Calculated properties

Compound & Space group & Case & experiment & Functional & Remark & Result \\
\hline
Sr$_2$TiNbO$_6$ (strontium titanium niobium oxide) & I4/m & lanthanum incorporated on the strontium sublattice (La$_\text{Sr}$), 1 of 6 replaced & - & AM05 & doubtful: it includes the strain energy of another functional's geometry & energy of substitution 0.0 eV \\
TiWN2 & P-6m2 & (11-20) surface, 5.7 Å film & - & PBE & - & work function Φ 4.2 eV \\
TaWCN & Pmm2 & niobium incorporated on the tantalum sublattice (Nb$_\text{Ta}$), 25% Nb doping & - & LAK & - & mean density of states in a window of roughly ±0.4 eV centred on E$_F$ 0.082 states/eV per atom \\
delta1-molybdenum mononitride & - & - & MoN (phase not stated): formation enthalpy -70 kJ/mol, or -0.363 eV/atom & PET-OMat-S (machine-learned potential) & - & E$_{form}$ -0.4 eV per atom \\